Computed values

trigonal TlSrPuCl6 (#163) was studied in r2SCAN+U, where its local magnetic moment on Pu equals 4.72 Bohr magnetons.
Within r2SCAN+rVV10, rhombohedral KAcPo2 (#166) is found to have a ΔE(VB1–VB2) of 0.00 eV.
Within r2SCAN+rVV10, Tl3PO3S (P63) is found to have a conduction-band effective mass parallel to the ab plane of 0.68 m_e and an electron effective mass along the c axis of 0.52 m_e.
Y5AlGe5 (Cmcm) was studied in DFT (r2SCAN), where its ħω_p equals 2.73 eV, its r.m.s. Fermi speed equals 3.73 ×10⁵ m/s, its ρ_0 × λ equals 26.0 ×10⁻¹⁶ Ω m², its minimum plasma frequency equals 2.46 eV, its highest plasma frequency ω_p in any direction equals 3.13 eV and its resistivity × MFP along the best axis equals 20.0 ×10⁻¹⁶ Ω m².